{"compound": "PF₂ adsorbed on the Al/Ru-terminated RuAl(110) surface", "method": "r2SCAN+rVV10//rev-vdW-DF2", "remark": "the same calculation in rev-vdW-DF2 missed its lab check; the slab's lower magnetic state isn't used", "energy of formation from HF(g), PH₃(g) and H₂(g) [eV]": -3.37}
{"compound": "CHOH adsorbed on Ir(211) precovered with 1.6 hfac per nm²", "system": "1.82 nm² cell, hfac: hexafluoroacetylacetonate", "method": "optB88-vdW//rev-vdW-DF2", "remark": "the same calculation in rev-vdW-DF2 missed its lab check on clean surfaces", "energy of formation from CH₄(g), H₂O(g) and H₂(g) [eV]": 0.38}
{"compound": "H on tetragonal WSi₂(112), Si-terminated and precovered with 6.4 CH fragments/nm²", "system": "lateral cell area: 1.24 nm²", "method": "r2SCAN+rVV10//rev-vdW-DF2", "remark": "the same calculation in rev-vdW-DF2 missed its lab check on clean surfaces; the surface itself rearranges", "reaction energy of formation from gaseous H₂ [eV]": -0.55, "weakening of adsorption relative to the clean surface (positive if weaker) [eV]": 0.13}
{"compound": "V_Ga near the Al₂O₃/In₀.₅Ga₀.₅As(001) interface with As termination", "system": "2.4 Å into the In0.5Ga0.5As from interface 1, the upper As-terminated (001) face of In0.5Ga0.5As against Al2O3, at a site bonded to 4 As, Fermi level at the VBM of In0.5Ga0.5As, against α-Ga", "method": "HSE06", "remark": "one site in one model; the defect moves or rebonds away from this site; a hybrid's energy for a metal is a doubtful reference; not checked against measurements", "formation energy of the +1 charge state [eV]": 1.80}
{"compound": "Al(iPr-amd)(C2H5) adsorbed on Al-terminated Ni2Al3(10-11)", "system": "iPr-amd: N,N'-diisopropylacetamidinate", "method": "optB88-vdW//rev-vdW-DF2", "remark": "the same calculation in rev-vdW-DF2 missed its lab check", "E_f (vs. Al(s), CH₄(g), NH₃(g), H₂(g)) [eV]": 4.55}
{"compound": "cyclo[C(CH₃)(NCH₃)N(CH₃)SiH] species on mixed Ni/Si-terminated NiSi(010) (indexed in the b < a < c cell)", "method": "RPBE//rev-vdW-DF2", "remark": "the same calculation in rev-vdW-DF2 missed its lab check; some starts fell apart, so it may be short-lived", "E_form using CH₄, NH₃, SiH₄ and H₂ gases as references [eV]": 5.14}
{"compound": "cyclic CH₂CHCHCHCHCH adsorbed on the Rh(100) surface", "method": "RPBE//rev-vdW-DF2", "remark": "the same calculation in rev-vdW-DF2 missed its lab check", "formation energy referenced to gas-phase CH₄ and H₂ [eV]": 6.13}
{"compound": "interstitial O near the interface of SiO2 on Si0.5Ge0.5(001) strained to Si", "system": "0.8 Å into the Si0.5Ge0.5 from interface 2, bonded to 2 Si at charge 0, bonded to 2 Si at charge -2, Fermi level at the VBM of Si0.5Ge0.5, against O2 molecules", "method": "HSE06", "remark": "one site in one model; its rebonding leaves an atom further out short of a bond; its depth differs with its charge; not checked against measurements", "formation energy of the -1 charge state [eV]": -1.53, "formation energy of the -2 charge state [eV]": -0.69}